Formula & Space group & Case & Functional & Remark & Electron affinity [eV] & measured \\
\hline
ordered Mg0.5Cd0.5S(11-20) surface & P3m1 & 6.1 Å film & r²SCAN & - & 3.39 & - \\
zinc thiogallate (ZnGa2S4) & R-3m & nanosheet, 1 layer & r2SCAN+D3(BJ) & - & 3.71 & - \\
ordered Hf0.5Zr0.5O2(110) surface & I4_1/a & 3.6 Å film & PBEsol & - & 2.49 & - \\
lead telluride (PbTe) & - & (001)-oriented slab, about 10 Å thick & HSE06 & - & 3.52 & - \\
hexagonal CdH2O2 & - & nanosheet, 2 layers & HSE06@PBE & - & 1.98 & - \\
Sc2InN3 & - & (001)-oriented slab, about 10 Å thick ({110} on the underlying cubic axes), with Y for the outermost Sc & PBEsol & - & 2.33 & - \\
ordered MoS0.5SeTe0.5 & P2_1/m & nanosheet, 2 layers & LDA & - & 4.33 & - \\
ZrGeO4 & C2/m & (100) surface, 16.9 Å film & r²SCAN & - & 2.85 & - \\
o-hafnium oxide(100) surface & Pca2_1 & 10.6 Å film & PW91 & - & 2.98 & HfO2 (phase not stated): electron affinity = 2.5 eV \\
ScAgP2S6 & P-31c & sheet, 1 layer & LDA & - & 4.26 & - \\
InGaAlAs3(11-20) surface & P3m1 & 6.2 Å film & LDA & - & 5.01 & - \\
Li2HfN2(10-11) surface & P-3m1 & 5.0 Å film & PBE & - & 1.24 & - \\
brookite titanium dioxide(010) surface & - & 9.2 Å film & LDA & - & 5.73 & TiO2 (phase not stated): electron affinity = 4.1 eV (from conduction band minimum versus vacuum) \\
wurtzite gallium phosphide(11-20) surface & - & 11.5 Å film & PBEsol & - & 3.97 & GaP (F-43m): electron affinity = 4 eV (300 K) \\
Ge2Si(001) surface & C2/c & 12.9 Å film, hydrogen-capped & PBEsol & - & 3.72 & - \\
MgScGaO4(11-20) surface & R3m & 6.6 Å film & LDA & - & 3.00 & - \\
silver oxide (Ag2O) & - & (111)-oriented slab, about 8 Å thick & SCAN & - & 4.36 & - \\
Pb3CdTe4(100) surface & C2/m & 7.3 Å film & HSE06@PBE & - & 3.71 & - \\
chalcopyrite In0.5Ga0.5P(110) surface & I-42d & 8.0 Å film & PBEsol & - & 4.07 & - \\
cubic boron arsenide(110) surface & - & 6.7 Å film & PBE & - & 4.80 & - \\
ordered SnSe0.5Te0.5(11-20) surface & R-3m & 4.3 Å film & PBE & - & 3.67 & - \\
ordered Sc0.5In0.5N(010) surface & Pmmn & 4.6 Å film & PBEsol & - & 2.87 & - \\
SnSSe & P3m1 & nanosheet, 5 layers & LDA & doubtful & 5.81 & - \\
Hg2Mg3S4Se & R3m & (11-20) surface, 8.2 Å film & RPBE & - & 3.88 & - \\